Simulation summary

Within ωB97M-V/SMD//B3LYP-D4, the aqueous reaction HCl + Si(NH2)3(NHSiH3) → SiH3(NH2) + SiCl(NH2)3 (undissociated molecules at 1 mol/L in pure water, no explicit solvent) (remark: checked against only a few measurements) is found to have a Gibbs free energy change for the reaction at 25 °C of -45.1 kJ/mol and a change in electronic energy on reaction of -38.0 kJ/mol.

A Si atom occupying an Al lattice site in Al3 Ti1 [I4/mmm] (Wyckoff position 2b (Al), D0_22 phase) was studied in r2SCAN + defect scattering theory (remark: not checked against measurements), where its average residual resistivity per at.% over crystal directions, dilute limit equals 2.01 μΩ cm per at.%, its specific residual resistivity along the a axis (dilute limit) equals 2.00 μΩ cm per at.% and its out-of-plane (c-axis) residual resistivity per at.%, dilute limit equals 2.03 μΩ cm per at.%.